{"formula": "W2Co3Ni3", "sg": "R32", "case": "(10-10) surface, 7.7 Å film", "xc": "GGA-PBEsol", "average DOS within approximately ±0.2 eV of the Fermi level [states/eV per atom]": 1.022, "spin polarization around the Fermi energy [%]": -9.75, "maximum local spin moment [μB]": 1.116}
{"formula": "IrPtGe₄", "case": "film with its surfaces parallel to the (110) planes, about 8 Å thick, with Ru for the outermost Ir", "xc": "GGA-PBEsol", "average DOS within approximately ±0.2 eV of the Fermi level [states/eV per atom]": 0.520}
{"formula": "Ca₂PdAu", "sg": "No. 225", "case": "(110) slab, 12.5 Å film", "xc": "r2SCAN meta-GGA", "remark": "doubtful", "average DOS within approximately ±0.2 eV of the Fermi level [states/eV per atom]": 0.514}
{"formula": "Nb4B2SnGe", "sg": "P-6m2", "case": "(11-20) surface, 4.9 Å film", "xc": "r2SCAN meta-GGA", "remark": "doubtful", "average DOS within approximately ±0.2 eV of the Fermi level [states/eV per atom]": 0.519}
{"formula": "TaPt", "sg": "No. 51", "case": "(001) slab, 5.0 Å film", "xc": "GGA-PBEsol", "average DOS within approximately ±0.2 eV of the Fermi level [states/eV per atom]": 0.966}
{"formula": "Co₂Pt₂Cu", "sg": "No. 44", "xc": "HSE06 hybrid DFT", "average DOS within approximately ±0.2 eV of the Fermi level [states/eV per atom]": 0.329, "spin polarization around the Fermi energy [%]": -21.73, "maximum local spin moment [μB]": 2.286}
{"formula": "Zr₂NbBi", "sg": "No. 123", "xc": "HLE17", "average DOS within approximately ±0.2 eV of the Fermi level [states/eV per atom]": 0.703, "average electron speed at the Fermi level [10⁵ m/s]": 3.693}
{"formula": "MnFeGe", "sg": "No. 59", "xc": "PBEsol+SOC", "average DOS within approximately ±0.2 eV of the Fermi level [states/eV per atom]": 0.595, "maximum local spin moment [μB]": 2.890, "magnitude of the largest atomic orbital magnetic moment [μB]": 0.057}
{"formula": "CaMgPt2Al", "sg": "I-4m2", "xc": "v2-sregTM", "average DOS within approximately ±0.2 eV of the Fermi level [states/eV per atom]": 0.405}
{"formula": "Zr₈N₂O₃", "sg": "No. 12", "case": "(110) slab, 16.4 Å film", "xc": "GGA-PBEsol", "average DOS within approximately ±0.2 eV of the Fermi level [states/eV per atom]": 0.673}
{"formula": "Co₂Al₃", "sg": "No. 166", "xc": "HSE06 hybrid DFT", "average DOS within approximately ±0.2 eV of the Fermi level [states/eV per atom]": 0.355, "spin polarization around the Fermi energy [%]": -32.14, "maximum local spin moment [μB]": 1.729}
{"formula": "IrRh2Co4", "sg": "C2/m", "xc": "GGA-PBEsol", "average DOS within approximately ±0.2 eV of the Fermi level [states/eV per atom]": 1.411, "spin polarization around the Fermi energy [%]": -16.67, "shear modulus (VRH average) [GPa]": 119.7, "E_Hill [GPa]": 308.4, "maximum local spin moment [μB]": 1.689, "Poisson's ratio (Hill)": 0.288}
{"formula": "FeRh2Al8", "sg": "Immm", "case": "(001) surface, 10.7 Å film", "xc": "r2SCAN meta-GGA", "remark": "not the ground state; doubtful", "average DOS within approximately ±0.2 eV of the Fermi level [states/eV per atom]": 0.272}
{"formula": "Pd2Ni", "sg": "Immm", "case": "(010) surface, 9.2 Å film", "xc": "HISS", "average DOS within approximately ±0.2 eV of the Fermi level [states/eV per atom]": 0.299, "spin polarization around the Fermi energy [%]": -28.93}
{"formula": "GaSb", "case": "(100) film, about 14 Å thick", "xc": "GGA-PBEsol", "average DOS within approximately ±0.2 eV of the Fermi level [states/eV per atom]": 0.436}
{"formula": "CoCu₂Al₄", "sg": "No. 8", "case": "(010) slab, 5.5 Å film", "xc": "HSE06 hybrid DFT", "average DOS within approximately ±0.2 eV of the Fermi level [states/eV per atom]": 0.265, "spin polarization around the Fermi energy [%]": 8.87, "maximum local spin moment [μB]": 1.732}
{"formula": "CaCuIn", "sg": "No. 189", "case": "(101̄0) slab, 6.4 Å film", "xc": "r2SCAN meta-GGA", "remark": "doubtful", "average DOS within approximately ±0.2 eV of the Fermi level [states/eV per atom]": 0.462}
{"formula": "Ti3GaN", "sg": "P4/mbm", "case": "(100) surface, 8.5 Å film", "xc": "r2SCAN+SOC", "average DOS within approximately ±0.2 eV of the Fermi level [states/eV per atom]": 0.982}
{"formula": "CaMg5Sn6", "case": "(010) film, about 14 Å thick ({110} on the underlying tetragonal axes), with Zn for the outermost Mg", "xc": "WC", "remark": "doubtful", "average DOS within approximately ±0.2 eV of the Fermi level [states/eV per atom]": 0.415}
{"formula": "ScPtIn₂", "sg": "No. 139", "xc": "DFT-LDA", "remark": "doubtful", "average DOS within approximately ±0.2 eV of the Fermi level [states/eV per atom]": 0.534}
{"formula": "Zr₂Co₂Sn", "sg": "No. 127", "case": "(100) slab, 14.2 Å film", "xc": "r2SCAN meta-GGA", "average DOS within approximately ±0.2 eV of the Fermi level [states/eV per atom]": 0.702}
{"formula": "CoNi₂Te₂", "sg": "No. 72", "xc": "HISS", "average DOS within approximately ±0.2 eV of the Fermi level [states/eV per atom]": 0.322}
{"formula": "Ag₈Sb", "sg": "No. 139", "case": "(110) slab, 12.3 Å film", "xc": "HSE06 hybrid DFT", "average DOS within approximately ±0.2 eV of the Fermi level [states/eV per atom]": 0.254}
{"formula": "SrRh2Zn", "case": "(11-20) film, about 11 Å thick (on the ordered crystal's own axes)", "xc": "HISS", "average DOS within approximately ±0.2 eV of the Fermi level [states/eV per atom]": 0.336}
{"formula": "1T'-MoTe₂", "case": "nanosheet, 1 layer", "xc": "DFT-LDA", "remark": "doubtful: the average over energy may be far from the value at the Fermi level itself, and can even change the other way", "average DOS within approximately ±0.2 eV of the Fermi level [states/eV per atom]": 0.228}
{"formula": "Ir2Sn3", "sg": "C2/c", "case": "(100) surface, 9.9 Å film", "xc": "r2SCAN+SOC", "average DOS within approximately ±0.2 eV of the Fermi level [states/eV per atom]": 0.430}
{"formula": "CoPt₃", "sg": "No. 139", "case": "(100) slab, 7.6 Å film", "xc": "BEEF-vdW", "average DOS within approximately ±0.2 eV of the Fermi level [states/eV per atom]": 1.347, "spin polarization around the Fermi energy [%]": -45.12, "maximum local spin moment [μB]": 2.085}
{"formula": "Mg₃Ir₂Cu", "sg": "No. 65", "case": "(100) slab, 8.6 Å film", "xc": "r2SCAN meta-GGA", "average DOS within approximately ±0.2 eV of the Fermi level [states/eV per atom]": 0.404}
{"formula": "WRh₅", "sg": "No. 38", "case": "(010) slab, 8.2 Å film", "xc": "GGA-PBEsol", "average DOS within approximately ±0.2 eV of the Fermi level [states/eV per atom]": 1.328}
{"formula": "CeNiZn", "sg": "No. 189", "xc": "GGA-PBEsol", "average DOS within approximately ±0.2 eV of the Fermi level [states/eV per atom]": 1.441}
{"formula": "TaFeGe", "sg": "P63mc", "case": "(11-20) surface, 6.1 Å film", "xc": "HSEsol", "average DOS within approximately ±0.2 eV of the Fermi level [states/eV per atom]": 0.404, "spin polarization around the Fermi energy [%]": -28.36, "maximum local spin moment [μB]": 3.114}
{"formula": "MgIn2As2", "sg": "P63/mmc", "case": "(11-20) surface, 8.1 Å film", "xc": "DFT-LDA", "remark": "doubtful", "average DOS within approximately ±0.2 eV of the Fermi level [states/eV per atom]": 0.084}